When interstitial H at the (211) twin boundary in θ-CuAl2 (1 solute atom per 0.74 nm²) is calculated with DFT-PBEsol (remark: not checked against measurements), the ΔW_sep per solute atom (Rice-Wang), as-cleaved solute site, negative for embrittlement is -0.20 eV.